With HSE06, we obtain for an O vacancy near the interface of HfO2/SiO2 on Si0.75Ge0.25(001) strained to Si (1.2 Å into the amorphous SiO2 from interface 1, the upper (001) face of Si0.75Ge0.25 against SiO2, total charge +1, reaction: among the atoms of Si-H-Si, a step that breaks Si-H and forms O-H) (remark: one path at one site in one model; a more direct path may be much lower; not checked against measurements) an activation barrier in the forward direction of 2.80 eV.

With PBEsol ΔSCF on r2SCAN+rVV10 geometries, we obtain for a Hf atom (bonded to 4 Cl and H) of intact adsorbed HfCl4 on 2×1-reconstructed Si(100) slab with both atoms of every dimer singly H-terminated (θ = 0.85 nm⁻²) (remark: not checked against measurements; less sure, as electrons probably drifted into a level that the hole pulls down; less sure for a transition metal in a compound) a hafnium 4f7/2 core-electron binding energy shift (ΔCEBE) from Hf bonded to 4 Cl in gaseous HfCl4 of -1.85 eV.

Calculations on HF-assisted water attack on SiH(SiH3)2–Cl (molecular model of halogen-etched silicon) with Si–Cl bond rupture in aqueous solution (microsolvated by 3 extra waters, 1 mol/L etchant, associative route) with DLPNO-CCSD(T)/CBS//B3LYP-D4 plus ωB97M-V/SMD solvation (remark: this method missed its lab check) yield a reactant-complex free energy at 25 °C, referenced to the free reactants of 37.1 kJ/mol, a G(adduct intermediate) − G(separated reactants) at 25 °C of 38.9 kJ/mol, a Gibbs energy change from the separated reactants to transition state 2 (Si–Cl bond scission accompanied by 3 hydrogen transfers) at 25 °C of 48.9 kJ/mol and a Gibbs free energy change from the separated reactants to the product complex at 25 °C of 28.8 kJ/mol.

With transition-state theory on HSE06-D3(BJ)//r2SCAN+rVV10, we obtain for the reaction O-AlMe2* + N2H4 → O-AlMe(NHNH2)* + CH4 (co-reactant's ligand exchange; following O-H* + AlMe3 → O-AlMe2* + CH4; the grafted Al is bonded to one O and one OH of the surface) on OH-terminated α-cristobalite SiO2(101), 4.9 single SiOH/nm² (surface cell area 1.63 nm²) (remark: r2SCAN+rVV10 missed its lab check on barriers) a log10[k(100 °C)/s⁻¹], starting from the adsorbed state of 0.5, a log10[k(200 °C)/s⁻¹], starting from the adsorbed state of 2.9, a log10[k(300 °C)/s⁻¹], starting from the adsorbed state of 4.4 and a log10[k(400 °C)/s⁻¹], starting from the adsorbed state of 5.5.

Calculations on N(i) in 2H-AlN (charge 0, spin 1/2, about Cs symmetry, nucleus: Al with 4 N at 1.87 to 1.90 Å, 4.44 Å from the atom with the most spin, mean of 2 alike) with HSE06 yield a ²⁷Al nuclear quadrupole coupling constant (NQCC) of 2.38 MHz, an asymmetry parameter η of 0.44, a Voronoi atomic spin population ρ of 0.002 electrons and a l = 1 component of the spin population in the atom's PAW sphere of 0.001 electrons.

With r2SCAN+rVV10, we obtain for an F atom (bonded to C; one of 6 alike) of intact adsorbed hexafluoroacetylacetone (enol) on pristine copper (111) substrate (θ = 1.14 nm⁻²) a bonded F–C distance of 1.35 Å and a height relative to the topmost heavy atom of the surface before adsorption of 3.0 Å.

With r²SCAN, we obtain for an In atom (bonded to 6 O; to 5 O without the defect; 3.58 Å from the defect) at an O vacancy holding two H (charge 0; as two H on metals; the missing O was bonded to 2 In, 1 Ga and 1 Zn; nearest metals In at 1.8 Å, Ga at 2.1 Å, Zn at 2.4 Å, In at 2.4 Å and In at 3.4 Å) in amorphous 2:3:1 indium-gallium-zinc oxide (remark: such values missed their lab check, which had only other elements; a learned potential made the glass) a ¹¹⁵In quadrupole coupling C_Q (eQV_zz/h) of 301 MHz and an electric field gradient asymmetry parameter of 0.37.

With HISS, we obtain for C(i) in beta-Ga2O3 [C2/m] (spin state with total moment 0 μB for defect charge +4 and 1 μB for defect charge +3) (remark: one charge is never the lowest (negative U); from an extrapolated curve; such barriers missed their lab check, and real ones can be far lower) a height of the crossing point above the initial-state minimum in the configuration coordinate diagram, electron capture at q = +4 of 0.00 eV and an Eb (Marcus), electron capture, q = +4 of 0.01 eV.

Calculations on the gas-phase protolysis Ir(EtCp)(cod) + N2H4 → Ir(NH2NH)(cod) + EtCpH (EtCpH: 1-ethylcyclopentadiene, cod: 1,5-cyclooctadiene) with r2SCAN-D4//ωB97X-D3(BJ) (remark: the same calculation in ωB97M-V missed its lab check on activation energies; the saddle lies below the separated products) yield a Δ‡H at 298 K (singlet PES, referenced to separated reactants) of 82.4 kJ/mol.

With ωB97X-D3(BJ), we obtain for gaseous SnF4(PMe3)⁺ (doublet, cation of: tetrafluoro(trimethylphosphine)tin) a widest angle at tin between Sn–F and Sn–P bonds of 179 degrees.

With GGA-PBEsol, we obtain for V(Al) in intermetallic NiAl [Pm-3m] (remark: not checked against measurements; its lowest form is Ni vacancy plus Ni on Al's site) an E_bind (positive means attraction) for Ni vacancy and Ni on Al's site of 0.07 eV.

Calculations on an In atom (bonded to 5 O; 3.47 Å from the defect) at interstitial H (charge -1; as a hydroxyl; nearest metals In at 2.6 Å, Ga at 2.6 Å, In at 2.6 Å, Ga at 2.9 Å and Ga at 3.3 Å) in amorphous 1:2:1 indium-gallium-zinc oxide with r²SCAN (remark: not checked against measurements; a learned potential made the glass; metals trap two of the electrons, and in HSE06 such forms are almost never as stable as charge +1; includes a lasting rearrangement of the glass; without the cell's charged background, about 0.2 eV higher per unit of positive charge; with the core hole its sign may differ) yield an initial-state In 1s core-level shift (CLS) from the mean In binding energy in the defect-free film of 0.18 eV and an In 1s BE shift (initial state only, same atom, defective minus pristine) of 0.13 eV.